r2SCAN meta-GGA predicts that an O atom (bonded to 1 In, 2 Ga and 1 Zn; 3.11 Å from the defect) at an O vacancy (charge 0; the missing O was bonded to 2 In and 1 Ga; nearest metals Ga at 1.5 Å, In at 1.8 Å, In at 2.4 Å, Zn at 3.2 Å and Zn at 3.2 Å) in amorphous InGaZnO4 (cooled at 3 K/ps) (remark: such values missed their lab check; a learned potential made the glass) has a ¹⁷O C_Q of 1.37 MHz and an EFG tensor asymmetry of 0.53.